DFT results

revPBE+D3(BJ) predicts that a (0001) slab of hexagonal InC (space group P6_3/mmc, No. 194) (12.5 Å film) (remark: doubtful: it includes the strain energy of another functional's geometry) has a γ_surf of 0.68 J m-2. PBE+rVV10L gives a (11-20) slab of trigonal PtSTe (space group P3m1, No. 156) (7.7 Å film) (remark: doubtful: it includes the strain energy of another functional's geometry) a γ_surf of 1.11 J m-2. PBE gives a (11-20) slab of rhombohedral SrCa3O4 (space group R-3m, No. 166) (8.6 Å film) (remark: doubtful: it includes the strain energy of another functional's geometry) a γ_surf of 1.39 J m-2. MACE-MPA-0 (machine-learned potential) predicts that a (010) slab of orthorhombic TiAl2 (space group Cmmm, No. 65) (6.0 Å film) has a γ_surf of 1.67 J m-2. PBEsol gives the (10-10) surface of AuCuSn2 (space group P-3m1) (14.7 Å film) a γ_surf of 0.83 J m-2. PBE predicts that a (100) slab of tetragonal Ti3NbN4 (space group I4/mmm, No. 139) (6.4 Å film) has a γ_surf of 1.23 J m-2. PET-MAD-S 1.6 (machine-learned potential) predicts that a (010) slab of orthorhombic IrPtGe2 (space group Pmn2_1, No. 31) (11.0 Å film) has a γ_surf of 1.90 J m-2. SevenNet-0 (machine-learned potential) predicts that a (110) slab of Zn2SiO4 phase II (12.4 Å film) has a γ_surf of 0.82 J m-2. PBE gives a (11-20) slab of rhombohedral CoNiSi4 (space group R-3m, No. 166) (7.5 Å film) (remark: doubtful: it includes the strain energy of another functional's geometry) a γ_surf of 1.51 J m-2. r²SCAN predicts that the (11-20) surface of Mo3CrN4 (space group P-6m2) (7.0 Å film) (remark: doubtful) has a γ_surf of 2.47 J m-2. PBEsol+D3 predicts that a (110) slab of cubic BP (6.4 Å film) (remark: doubtful: it includes the strain energy of another functional's geometry) has a γ_surf of 2.44 J m-2. PBE gives a (11-20) slab of rhombohedral Sb (10.8 Å film) (remark: doubtful: it includes the strain energy of another functional's geometry) a γ_surf of 0.36 J m-2. PET-OMat-S (machine-learned potential) gives a (010) slab of cubic PdSe2 (space group Pa-3, No. 205) (6.3 Å film) a γ_surf of 0.18 J m-2. PBEsol gives a (10-10) slab of trigonal HfNb2CN2 (space group P-3m1, No. 164) (5.5 Å film) a γ_surf of 2.70 J m-2. PET-OMAD-S (machine-learned potential) gives a (100) slab of orthorhombic In3PAsSb (space group Imm2, No. 44) (6.5 Å film) a γ_surf of 0.54 J m-2. PET-MAD-S 1.6 (machine-learned potential) gives the (11-20) surface of LaCoO3 (space group R-3c) (8.1 Å film) a γ_surf of 1.49 J m-2.